At the r2SCAN level, Al₅Y₄Sr (P4/mmm) shows a colour CIELAB (L*) of 82, a colour CIELAB (a*) of -1, a colour CIELAB (b*) of 1 and a colour CIELAB (C*) of 1.